Formula  Space group  Case  Theory  Remark  Result
R-3m PtCoO2(0001) on Pm-3n Nb3Au(110), fit 2  -  -  r2SCAN+rVV10  -  work of separation 6.77 J/m²; shortest distance across 2.51 Å; contact potential 0.969 eV
P3121 Te(10-10) on P42/mnm MnO2(100)  -  -  r2SCAN+rVV10 with HSE06 band edges  -  valence offset (film less substrate) 1.59 eV; conduction offset (film less substrate) 0.225 eV
Ti$_{3}$P (titanium phosphide)  Pnma, No. 62  (201) slab  DFT-PBEsol  -  surface energy 2.27 J/m2
F-43m AlP(110) on R-3 ZnSnF6(01-12), fit 2  -  -  r2SCAN+rVV10 with HSE06 band edges  -  valence offset (film less substrate) 3.99 eV; conduction offset (film less substrate) -0.0709 eV
cubic Li$_{2}$Te(111) grown on monoclinic PbTi$_{3}$O$_{7}$(001)  -  -  r2SCAN+rVV10 with HSE06 band edges  -  valence offset (film less substrate) 1.97 eV; conduction offset (film less substrate) 1.60 eV
cubic Ir(100) on a tetragonal W$_{2}$B(001) substrate  -  -  r2SCAN+rVV10  -  work of separation 7.50 J/m²; shortest distance across 2.59 Å; contact potential 0.563 eV
rutile IrO$_{2}$(110) on a tetragonal BaTiO$_{3}$(100) substrate  -  -  r2SCAN+rVV10  this method failed a lab check: work of separation  work of separation 2.15 J/m²
hexagonal BN(0001) with a hexagonal Nb$_{2}$GaC(0001) overlayer  -  -  r2SCAN+rVV10 with HSE06 band edges  this method failed a lab check: a barrier's change between two metals on one substrate  electron barrier 2.20 eV; hole barrier 3.32 eV